the reaction Rh(EtCp)(cod)* → Rh(cyclo[CH2CH2CHCHCH2CHCHCH])(EtCp)* + H* on Rh(111) precovered with 5.7 NH per nm², 1.57 nm² cell, cod: 1,5-cyclooctadiene / harmonic transition-state theory on rev-vdW-DF2 (remark: this method missed its lab check on clean surfaces' barriers; any barrier to entering the layer is left out; may be too fast, as any rise to the separated fragments isn't counted) / log10 of the reaction probability per collision from the gas (300 °C, if the layer doesn't block it) -5.2
the reaction N2H4* → 2 NH2* on Ru(0001) precovered with 5.9 Cl per nm², 1.02 nm² cell / harmonic transition-state theory on optB88-vdW//rev-vdW-DF2 (remark: the same calculation in rev-vdW-DF2 missed its lab check on clean surfaces' barriers; any barrier to entering the layer is left out) / log10 of the reaction probability per collision from the gas (300 °C, if the layer doesn't block it) 0.0
the reaction Mo(acac)3* → Mo(acac)2* + acac* on Mo(110) precovered with 1.1 acac per nm², 1.75 nm² cell, acac: acetylacetonate / harmonic transition-state theory on rev-vdW-DF2 (remark: this method missed its lab check on clean surfaces' barriers; the barrier may be far too high, as the path may not begin at the reactant's lowest pose; the layer rearranges into a higher form than its reference, and a lower one may exist; close to its periodic image, so may depend on the cell's size; the search may have missed a lower arrangement of the layer; no saddle, and the path may rise further; may be too fast, as any rise to the separated fragments isn't counted) / log10 of the reaction probability per collision from the gas (300 °C, if the layer doesn't block it) 0.0
cleavage reaction N2H4(a) → 2 NH2(a) on the CO-covered Ir(111) facet (7.8 CO per square nanometre), slab cell with a surface area of 1.03 nm² / harmonic transition-state theory on r2SCAN+rVV10//rev-vdW-DF2 (remark: the same calculation in rev-vdW-DF2 missed its lab check on clean surfaces' barriers; the layer rearranges into a higher form than its reference, and a lower one may exist; any barrier to entering the layer is left out; the saddle is mainly another motion than the bond's breaking) / log10 of the reaction probability per collision from the gas (300 °C, if the layer doesn't block it) 0.0